Computed values

Within HSE06+D3(BJ)//r²SCAN+rVV10, 4-atom Ru cluster on CH₃-covered Si(111) with full coverage of one CH₃ on each top-layer Si atom (unreacted with the surface) (remark: the same calculation in r2SCAN+rVV10 missed its lab check; may include a change of the surface itself; an atom lies within the surface; the lowest form lies wholly beneath the top layer; the two forms lie at unlike depths, so it's no preference of shape; the flat form isn't level) is found to have an energy of the heaped or upright form less the flat-lying form of 12.79 eV.